First-principles data

r²SCAN run on Ti2NbBC2O [P-3m1] finished: density = 5.44 g/cm³, energy above competing phases = 73 meV/atom, cohesive energy = 7.09 eV/atom, states at Fermi level = 0.15 per eV per atom
r²SCAN run on Hf3ZrO6 [Cmm2] finished: density = 10.86 g/cm³, energy above competing phases = 99 meV/atom, cohesive energy = 7.52 eV/atom, states at Fermi level = 0.13 per eV per atom
r²SCAN run on hexagonal V₃AuC₂ [P6₃/mmc], non-spin-polarized finished: density = 9.22 g/cm³, cohesive energy = 5.94 eV/atom, states at Fermi level = 0.446 per eV per atom
r²SCAN run on tetragonal Li₆Mg₅Sb₄O₁₆F₄ [I4̄] finished: density = 4.18 g/cm³, cohesive energy = 4.54 eV/atom
r²SCAN run on BaYGaTaN3 [Cmcm] finished: density = 7.03 g/cm³, energy above competing phases = 41 meV/atom, cohesive energy = 5.81 eV/atom, states at Fermi level = 0.09 per eV per atom
r2SCAN+U run on Ni3Mn3V4O16 [C2221] finished: density = 4.53 g/cm³, energy above competing phases = 14 meV/atom
r²SCAN run on cubic Cu₂₄Al₇Te [Pm3̄m] finished: density = 7.70 g/cm³, energy above competing phases = 68 meV/atom, cohesive energy = 3.90 eV/atom, states at Fermi level = 0.29 per eV per atom
r²SCAN run on orthorhombic BaPbAl₄B₄O₁₄ [Amm2] finished: density = 4.27 g/cm³, energy above competing phases = 26 meV/atom, cohesive energy = 6.36 eV/atom
r²SCAN run on monoclinic Sm₄RhSn₄ [C2/m] finished: density = 8.13 g/cm³, energy above competing phases = 15 meV/atom, states at Fermi level = 0.52 per eV per atom
r2SCAN+rVV10 run on hexagonal ordered Ge₀.₂₅Si₀.₇₅C [P6₃mc] finished: density = 3.99 g/cm³, energy above competing phases = 88 meV/atom, cohesive energy = 6.32 eV/atom
r²SCAN run on trigonal CsNO₂ (cesium nitrite) [P3₁21] finished: density = 3.06 g/cm³, energy above competing phases = 16 meV/atom, cohesive energy = 3.76 eV/atom; vs lab value: CsNO2 (cubic, Pm-3m): density = 3.5 g/cm³
r²SCAN run on hexagonal HfTaCN [P6₃mc] finished: density = 14.07 g/cm³, cohesive energy = 7.99 eV/atom, states at Fermi level = 0.01 per eV per atom
r²SCAN run on tetragonal CaN₂ (calcium diazenide) [I4/mmm], non-spin-polarized finished: density = 2.99 g/cm³, cohesive energy = 4.50 eV/atom, states at Fermi level = 0.416 per eV per atom
r2SCAN+D4 run on GeS2 [P42/nmc] finished: density = 3.39 g/cm³, energy above competing phases = 29 meV/atom; vs lab value: GeS2 (orthorhombic, Fdd2): density = 2.94 g/cm³ (287 K)
r²SCAN run on tetragonal Ca₃YRu₄Ge₂Si₂ [P4mm] finished: density = 5.62 g/cm³, cohesive energy = 5.08 eV/atom, states at Fermi level = 0.477 per eV per atom
r²SCAN run on hexagonal TaW₆N₈ [P6₃/mmc] finished: density = 14.65 g/cm³, energy above competing phases = 128 meV/atom, cohesive energy = 6.77 eV/atom, states at Fermi level = 0.36 per eV per atom
r²SCAN run on TiB [Cmcm] finished: density = 4.60 g/cm³, cohesive energy = 6.33 eV/atom, states at Fermi level = 0.464 per eV per atom; vs lab value: TiB (Pnma): density = 4.5 g/cm³, cohesive energy = 279 kcal/mol (298 K)
r²SCAN run on triclinic Ni₁₂Pt₁₂Si₂₂BAs [P1] finished: density = 9.63 g/cm³, energy above competing phases = 44 meV/atom, cohesive energy = 5.45 eV/atom, states at Fermi level = 0.33 per eV per atom
r2SCAN+rVV10 run on tetragonal La₂SnO₂ [I4/mmm] finished: density = 6.03 g/cm³, energy above competing phases = 5 meV/atom, cohesive energy = 6.30 eV/atom, states at Fermi level = 0.32 per eV per atom
r²SCAN run on monoclinic V₃Mn₅Si₁₆ [P2₁/m] finished: density = 5.17 g/cm³, energy above competing phases = 36 meV/atom, cohesive energy = 4.65 eV/atom, states at Fermi level = 0.14 per eV per atom
PBEsol run on CsPt3S4 [P6/mmm] finished: density = 6.65 g/cm³, energy above competing phases = 154 meV/atom, states at Fermi level = 1.10 per eV per atom
r2SCAN+rVV10 run on monoclinic Ba₂CBi [C2] finished: density = 6.02 g/cm³, cohesive energy = 4.44 eV/atom
r2SCAN+rVV10 run on tetragonal InPO₄ (indium(III) phosphate) [I4₁/amd] finished: density = 5.33 g/cm³, energy above competing phases = 27 meV/atom, cohesive energy = 5.18 eV/atom; vs lab value: InPO4 (Cmcm): density = 4.9 g/cm³
r2SCAN+rVV10 run on orthorhombic ordered Cs₀.₅Li₀.₅I [Cmc2₁] finished: density = 4.15 g/cm³, energy above competing phases = 0 meV/atom, cohesive energy = 2.91 eV/atom
r²SCAN run on Ag2GaO3 [C2/m] finished: density = 7.48 g/cm³, cohesive energy = 3.81 eV/atom
r2SCAN+rVV10 run on rhombohedral Co₄Ge₃Sb₆Se₃ [R3̄] finished: density = 7.18 g/cm³, energy above competing phases = 43 meV/atom, cohesive energy = 3.77 eV/atom
r²SCAN run on Be2PoTe [Pna21] finished: density = 6.16 g/cm³, energy above competing phases = 8 meV/atom, cohesive energy = 3.30 eV/atom
r²SCAN run on orthorhombic ordered Ba₀.₅Sr₀.₅ThSc₂PtGeN [Pmma] finished: density = 7.65 g/cm³, energy above competing phases = 33 meV/atom, cohesive energy = 5.61 eV/atom, states at Fermi level = 0.39 per eV per atom
r²SCAN run on orthorhombic TcCoB [Pnma] finished: density = 9.53 g/cm³, energy above competing phases = 18 meV/atom, cohesive energy = 5.96 eV/atom, states at Fermi level = 0.67 per eV per atom
r²SCAN run on Hf10RuSb5 [I422] finished: density = 12.32 g/cm³, energy above competing phases = 23 meV/atom, cohesive energy = 5.73 eV/atom, states at Fermi level = 0.49 per eV per atom
r²SCAN run on triclinic MnGa₃Nb₁₁MoO₃₆ [P1] finished: density = 5.29 g/cm³, energy above competing phases = 82 meV/atom, cohesive energy = 6.28 eV/atom
r²SCAN run on orthorhombic MoCd₇As₁₆ [I222] finished: density = 5.70 g/cm³, energy above competing phases = 123 meV/atom, cohesive energy = 2.50 eV/atom